Calculated properties

BLYP gives the (11-20) surface of hexagonal WO3 (P6/mmm) (12.3 Å film) an E_vac − EF of 5.87 eV. In experiments on WO3 (P21/c), the work function is 6.8 eV (photoemission spectroscopy).

SCAN predicts that a (11-20) film of WTiC2 (about 8 Å thick ({110} on the underlying cubic axes)) has an E_vac − EF of 4.13 eV.

GGA-PBE predicts that the (001) Ti2FeS4 surface (C2/m) (5.1 Å slab) (remark: doubtful) has an E_vac − EF of 5.11 eV.

DFT-LDA predicts that a (100) film of AlCuAg (slab thickness of about 8 Å) has an E_vac − EF of 4.39 eV.

r²SCAN gives the (110) Ru2NbTi surface (P4/mmm) (8.6 Å slab) an E_vac − EF of 4.53 eV.

DFT-LDA gives the (010) ordered RhSi0.5Ge0.5 surface (Pmc21) (19.3 Å slab) an E_vac − EF of 4.89 eV.

GGA-PBE predicts that the (11-20) ordered In0.5Ga0.5N surface (R-3m) (7.8 Å slab) has an E_vac − EF of 4.45 eV.

GGA-PBE predicts that the (010) IrWO4 surface (Cmmm) (10.1 Å slab) has an E_vac − EF of 4.77 eV.

r²SCAN+rVV10 gives the (001) FeSi-type rhenium monosilicide surface (9.5 Å slab) an E_vac − EF of 4.61 eV.

GGA-PBEsol gives the (101) Fe2LaGe2 surface (I4/mmm) (3.8 Å slab) (remark: doubtful) an E_vac − EF of 4.74 eV.

r²SCAN predicts that the (010) Zn2CdMgO4 surface (Amm2) (12.0 Å slab) has an E_vac − EF of 5.44 eV.

rev-vdW-DF2 gives the (001) surface of Zn2Al5 (C2/m) (8.3 Å film) an E_vac − EF of 4.31 eV.